Computed values

formula, space group, method, result
InBiSe3, R3m, r2SCAN+rVV10, hole effective mass in the ab plane 0.73 m₀; hole effective mass along [001] 0.40 m₀
SrCPH6I3, Pm, DFT (r2SCAN), effective mass of holes at an angle of 4° to [101] 0.83 m₀; effective mass of holes at an angle of 4° to [10−1] 1.7 m₀; hole effective mass along the b axis 8.0 m₀
LiSb2F7, Pnma, r2SCAN+rVV10, hole effective mass along the b axis 1.1 m₀; hole effective mass along [001] 7.4 m₀; mh* (∥ a) 7.7 m₀
AuHgNa2Br6, P1, r2SCAN+rVV10, effective mass of holes at an angle of 2° to [011] 5.4 m₀; effective mass of holes at an angle of 18° to [11−1] 20 m₀
HgBa4I5, Immm, r2SCAN+rVV10, hole effective mass along the b axis 0.32 m₀; mh* (∥ a) 1.1 m₀; hole effective mass along [001] 5.3 m₀
GeSCl, Cm, r2SCAN+rVV10, hole effective mass along the b axis 1.1 m₀; hole eff. mass (14° from a) 1.1 m₀; hole effective mass at 14° from the normal to the ab plane 3.3 m₀
MoTiGd2O8, I-4, DFT (r2SCAN), hole effective mass in the ab plane 4.2 m₀; hole effective mass along [001] 7.9 m₀
Na4UO11C3, P-3c1, DFT (r2SCAN), hole effective mass in the ab plane 44 m₀
U2CeCs2Se6, C2/m, r2SCAN+rVV10, hole effective mass along the b axis 2.5 m₀; mh* (∥ a) 7.0 m₀
MnSO4, Pmn21, r2SCAN+U, mh* (∥ a) 3.1 m₀; hole effective mass along the b axis 15 m₀; hole effective mass along [001] 18 m₀
Ba2LiGeH, P21/m, r2SCAN+rVV10, hole effective mass along the b axis 0.43 m₀; effective mass of holes at 3° to the c-axis 0.74 m₀; hole effective mass at 3 degrees from the direction perpendicular to the bc plane 3.6 m₀
AgLuSrS3, C2/m, DFT (r2SCAN), hole effective mass along the b axis 0.32 m₀; hole effective mass along [001] 0.68 m₀; mh* normal to the bc plane 18 m₀
K2RuO3(OH)2, P212121, DFT (r2SCAN), hole effective mass along the b axis 20 m₀
YRb2CsF6, C2/m, DFT (r2SCAN), effective mass of holes at an angle of 16° to [101] 5.9 m₀; hole effective mass along the b axis 18 m₀; effective mass of holes at an angle of 16° to [10−1] 24 m₀
C17H14FeO3, P-1, r2SCAN+rVV10, effective mass of holes at an angle of 10° to [111] 10 m₀; effective mass of holes at an angle of 15° to [01−1] 21 m₀
RbAsSeO6, P312, DFT (r2SCAN), hole effective mass in the ab plane 7.2 m₀
C12H10N4O6, C2/c, r2SCAN+rVV10, effective mass of holes at an angle of 9° to [101] 9.2 m₀; effective mass of holes at an angle of 4° to [10−1] 32 m₀; hole effective mass along the b axis 46 m₀
C18H13FO2, P21, r2SCAN+rVV10, hole effective mass along the b axis 1.6 m₀; mh* (∥ a) 3.6 m₀
Tl5AtF8, I-4, DFT (r2SCAN), hole effective mass in the ab plane 2.5 m₀; hole effective mass along [001] 2.6 m₀
MnTl2Te3O12, R-3m, DFT (r2SCAN), hole effective mass in the ab plane 7.4 m₀; hole effective mass along [001] 2.8 m₀
InCoAgF6, P-31c, r2SCAN+U, hole effective mass in the ab plane 9.9 m₀; hole effective mass along [001] 4.5 m₀
Np2RbSbS8, Cm, r2SCAN+rVV10, hole eff. mass (3° from a) 0.38 m₀; hole effective mass along the b axis 3.4 m₀; hole effective mass at 3° from the normal to the ab plane 4.4 m₀
Cs2BrF, P4/nmm, r2SCAN+rVV10, hole effective mass in the ab plane 7.3 m₀; hole effective mass along [001] 14 m₀
Sr2MnHfO6, C2/m, r2SCAN+U, hole effective mass along the b axis 1.7 m₀; hole effective mass along [001] 1.8 m₀; mh* normal to the bc plane 4.2 m₀